First-principles data

Task: estimate the r²SCAN+D4 result for an indium-for-magnesium substitution (site 3 of 3) in monoclinic Mg3Cd2Zn3S8 (#6) (1 of 6 replaced) (remark: doubtful: the moment doesn't fit the electron count, so bands are partly filled on this k-mesh).
Answer: net spin moment of the cell 0.704 μB and largest spin moment on one atom 0.166 μB

Task: estimate the AM05 result for a neutral silicon vacancy (8-fold site) in C49 titanium disilicide (#63) (30-atom supercell, Ti-rich conditions) (remark: doubtful: it includes the strain energy of another functional's geometry).
Answer: formation energy 0.7 eV

Task: estimate the DFT (PBEsol) result for the (100) surface of monoclinic Zr2Pt2Ga (#15) (film thickness 4.4 Å).
Answer: density of states within about 0.2 eV of the Fermi level 0.836 states/eV per atom

Task: estimate the HISS+SOC result for the (110) surface of Ba4P2O (Cmce) (16.2 Å film).
Answer: electron affinity 1.3 eV